Calculated properties

Calculations on the reaction [C3H3N2]* + Ru(EtCp)2 → EtCp* + [C3H3N2]Ru(EtCp)* (Ru(EtCp)2 = bis(ethylcyclopentadienyl)ruthenium) at a full inhibitor layer of imidazole (bound by imidazole → C3H3N2* + ½ H2; 3.9 per nm²), less one molecule per cell, on clean TiN(100) surface (slab cell with a surface area of 1.78 nm²) with r²SCAN+rVV10 (remark: not checked against measurements; a lower path may exist; from a constrained structure, not a true saddle; the constraint may raise the top) yield an E$_{TS}$ relative to the separated reactants of 0.29 eV and a reaction barrier from the adsorbed state of 1.69 eV.

Calculations on the reaction Ru(tmm)(CO)3 → Ru(tmm)(CO)2* + CO (Ru(tmm)(CO)3 = tricarbonyl(trimethylenemethane)ruthenium) on alpha-cristobalite SiO$_2$(101) with 4.9 surface hydroxyls per nm² present as single silanols (lateral cell area 1.63 nm², under 10 Pa of gas) with transition-state theory on optB88-vdW//r²SCAN+rVV10 (remark: r2SCAN+rVV10 missed its lab check on sticking probabilities; a lower path may exist) yield a log10 of the net rate per site in s⁻¹ at 150 °C, for this reaction in the absence of competing ones of -11.4, a log10 of the net rate per site in s⁻¹ at 250 °C, for this reaction in the absence of competing ones of -9.3, a log10 of the net rate per site in s⁻¹ at 350 °C, for this reaction in the absence of competing ones of -7.7 and a log10 of the net rate per site in s⁻¹ at 450 °C, for this reaction in the absence of competing ones of -6.6.

With transition-state theory on r²SCAN+rVV10, we obtain for the reaction [C3H7O]* + HfCp(NMe2)3 → NMe2* + [C3H7O]Hf(C5H5)(NMe2)2 (HfCp(NMe2)3 = (cyclopentadienyl)tris(dimethylamido)hafnium) at a full inhibitor layer of isopropanol (bound by iPrOH → C3H7O* + ½ H2; 3.4 per nm²), less one molecule per cell, on clean (111) facet of Cu (lateral cell area 1.48 nm², under 10 Pa of gas) (remark: not checked against measurements; a lower path may exist; with estimated vibrations) an Arrhenius activation energy referenced to the adsorbed state at 250 °C of 1.59 eV, a log10 of the frequency factor for reaction of the adsorbed molecule in s⁻¹ at 250 °C of 9.8, a log10 of the forward rate constant from the adsorbed state (s⁻¹) at 250 °C of -5.6, a log10(k$_{rev}$/s⁻¹) at 250 °C of -0.6 and a log10 γ (γ = reaction probability per collision) at 250 °C of -15.1.

Calculations on tetrakis(dimethylamido)hafnium adsorbed on a full inhibitor layer of imidazole (bound by imidazole + OH* → C3H3N2* + H2O; 3.3 per nm²) on amorphous HfO2 with 6.7 OH per nm² (1.19 nm² cell) with transition-state theory on rev-vdW-DF2//r²SCAN+rVV10 (remark: not checked against measurements; one patch of a glass that a learned potential made; with estimated vibrations) yield an E$_a$(molecular desorption, 250 °C) in the Arrhenius rate law of 1.14 eV, a log10 of the rate constant for non-dissociative desorption in s⁻¹ at 150 °C of 8.1, a log10 of the rate constant for non-dissociative desorption in s⁻¹ at 250 °C of 10.7 and a log10 of the rate constant for non-dissociative desorption in s⁻¹ at 350 °C of 12.5.

Calculations on the reaction Ru(EtCp)2 → C14H17Ru* + H* (by C-H scission; Ru(EtCp)2 = bis(ethylcyclopentadienyl)ruthenium) at a full inhibitor layer of benzoic acid (bound by PhCOOH → C7H5O2* + ½ H2; 1.9 per nm²), less one molecule per cell, on clean (0001) facet of Ru (lateral cell area 1.57 nm², under 10 Pa of gas) with transition-state theory on rev-vdW-DF2//r²SCAN+rVV10 (remark: not checked against measurements; an unconfirmed saddle; the inhibitors move aside, over an unknown barrier; with estimated vibrations) yield an Arrhenius activation energy referenced to the adsorbed state at 250 °C of 0.99 eV, a log10 of the forward rate constant from the adsorbed state (s⁻¹) at 250 °C of 3.6 and a log10 γ (γ = reaction probability per collision) at 250 °C of 0.0.

With rev-vdW-DF2//r²SCAN+rVV10, we obtain for the reaction AlMe2(OiPr) → AlC4H10O* + CH3* (AlMe2(OiPr) = isopropoxodimethylaluminium) at a full inhibitor layer of aniline (bound by aniline → C6H6N* + ½ H2; 2.7 per nm²) on clean (110) facet of W (slab cell with a surface area of 1.48 nm²) (remark: not checked against measurements; the inhibitors move aside, over an unknown barrier) an adsorbed-product state energy with respect to the isolated reactants of -0.28 eV.

Calculations on the reaction Si-H* + Ru(tmm)(CO)3 → Si-Ru(CO)3(tmm·H)* (Ru(tmm)(CO)3 = tricarbonyl(trimethylenemethane)ruthenium) on β-Si$_3$N$_4$(0001) surface terminated with 6.0 Si-H and 6.0 NH groups per nm² (slab cell with a surface area of 1.50 nm²) with rev-vdW-DF2//r²SCAN+rVV10 (remark: not checked against measurements) yield an adsorbed-product state energy with respect to the isolated reactants of 0.34 eV.

With transition-state theory on r²SCAN+rVV10, we obtain for the reaction Mo(PhEt)(PhEt·H)* + H2 → Mo(PhEt·H)(H2)* + PhEt on amorphous Al$_2$O$_3$ (7.2 OH per nm²) after chemisorption of Mo(PhEt)2 as O-Mo(PhEt)(PhEt·H)* at O-H* sites, with no ligand released (lateral cell area 2.22 nm², under 10 Pa of gas) (remark: not checked against measurements; a lower path may exist; one patch of a glass that a learned potential made; the slab has a lower form; with estimated vibrations) a log10 of the frequency factor for reaction of the adsorbed molecule in s⁻¹ at 250 °C of 11.4 and a log10 of the forward rate constant from the adsorbed state (s⁻¹) at 250 °C of -0.4.

With r²SCAN+rVV10, we obtain for an inhibitor layer of trimethoxy(propyl)silane (bound by Si(nPr)(OMe)3 → SiC6H15O3* + ½ H2) on distorted bare cubic TaN(100) surface (slab cell with a surface area of 1.54 nm²) (remark: this method missed its lab check on layers' densities and losses; its electronic state is in doubt) a reaction energy per newly adsorbed molecule as the surface density rises from 0 to 0.6 molecules/nm² of -3.09 eV.

With transition-state theory on HSE06-D3(BJ)//r²SCAN+rVV10, we obtain for the reaction Mo(NtBu)2(NMe2)* + H2 → MoH(NtBu)2* + HNMe2 on amorphous WO3 with 4.1 OH per nm² (a model of tungsten's native oxide), carrying the product of O-H* + Mo(NtBu)2(NMe2)2 → O-Mo(NtBu)2(NMe2)* + HNMe2 (lateral cell area 1.46 nm², under 10 Pa of gas) (remark: not checked against measurements; one patch of a glass that a learned potential made; the precursor's own reaction is doubtful) a log10 of the net rate per site in s⁻¹ at 150 °C, for this reaction in the absence of competing ones of -11.7, a log10 of the net rate per site in s⁻¹ at 250 °C, for this reaction in the absence of competing ones of -9.0, a log10 of the net rate per site in s⁻¹ at 350 °C, for this reaction in the absence of competing ones of -7.1 and a log10 of the net rate per site in s⁻¹ at 450 °C, for this reaction in the absence of competing ones of -5.7.

With r²SCAN+rVV10, we obtain for the reaction [C4H9S]* + HfCl4 → Cl* + [C4H9S]HfCl3 at a full inhibitor layer of butanethiol (bound by BuSH → C4H9S* + ½ H2; 5.0 per nm²) on Mo(110), with half a layer of O in threefold hollows (2×1) (1.82 nm² cell) (remark: not checked against measurements) a ΔE, separated reactants → separated products of 1.07 eV.

Calculations on the reaction aniline → C6H6N* + H* (by C-H scission) on clean CoSi$_2$(111) terminated by a Si-Co-Si trilayer (slab cell with a surface area of 1.10 nm²) with RPBE//r²SCAN+rVV10 (remark: r2SCAN+rVV10 missed its lab check on barriers) yield a reaction barrier from the adsorbed state of 1.07 eV and an E$_{TS}$ relative to the separated reactants of 1.03 eV.